First-principles data

compound & symmetry & system & method & remark & result \\
\hline
CrIr3 & Pm-3m & - & DFT-r2SCAN & - & DOS near E$_{F}$ (about ±0.2 eV) 0.671 states/eV per atom; average Fermi velocity 5.907 10⁵ m/s; spin polarization ratio near the Fermi energy 40.57 %; G$_{H}$ 214.9 GPa; Hill Young's modulus E$_{H}$ 525.2 GPa; elastic modulus C$_{11}$ 528.8 GPa \\
Ag2TaNbO6 & R3 & - & MACE-MPA-0 (machine-learned potential) & without LO-TO splitting & top zone-centre optical mode 868 cm-1 \\
cubic Tb$_{3}$Ga$_{5}$O$_{12}$ & Ia$\bar{3}$d & - & r2SCANh & - & computed energy gap 2.52 eV \\
triclinic C$_{9}$H$_{11}$NO$_{3}$ & P1 & - & DD-r2SCANH & - & computed energy gap 6.35 eV \\
La2FeIr4Si3 & P-4m2 & - & DFT-r2SCAN & not the ground state & magnetic moment 0.26 μB/atom \\
monoclinic CdCuZn$_{2}$O$_{4}$ & P2/m & - & PET-MAD-S 1.6 (machine-learned potential) & - & average volume per atom 10.6 A^3/atom \\
orthorhombic Na$_{2}$PdF$_{3}$Cl & Amm2 & - & DFT-HSE06 & - & computed lowest direct bandgap 2.446 eV \\
rhombohedral ordered Mg$_{0.75}$Zn$_{0.25}$S$_{0.25}$Te$_{0.75}$ & R3m & - & DFT-PBEsol & - & CBM effective mass 0.15 mₑ \\
tetragonal Sc$_{2}$FeIn & P4/mmm & - & DFT-r2SCAN & - & formation energy -0.26 eV/atom \\
rhombohedral ZnCN$_{2}$ & R$\bar{3}$m & uniaxial [1$\bar{1}$00] strain of +2% & DFT-HSE06 & - & computed lowest direct bandgap 4.692 eV \\
cubic HfRh$_{3}$B & Pm$\bar{3}$m & - & PET-MAD-S 1.6 (machine-learned potential) & - & bulk modulus 212 GPa \\
monoclinic ordered In$_{0.75}$Ga$_{0.25}$P$_{0.25}$As$_{0.75}$ & Cm & (001) biaxial strain, ε = +1% & DFT-r2SCAN & - & strain energy 1.764 meV atom⁻¹; avg. in-plane stress (+ = tension) 1.075 GPa \\
monoclinic Si$_{5}$S$_{6}$ & C2/m & - & DFT-r2SCAN & - & average volume per atom 18.1 A^3/atom \\
orthorhombic Sr$_{2}$BiI & Imma & - & r2SCAN+D4+SOC & doubtful: it includes the strain energy of another functional's geometry & E − E(R$\bar{3}$m ordering) 30.45 meV atom⁻¹ \\
tetragonal Ca$_{4}$AsSe$_{2}$Cl & I4/mmm & - & BLYP & - & computed lowest direct bandgap 1.674 eV \\
monoclinic C$_{5}$H$_{5}$FAtN & P2$_{1}$/m & - & rVV10 & - & lowest Γ-point phonon frequency excluding acoustic modes (imaginary reported as negative) 25.37 cm-1 \\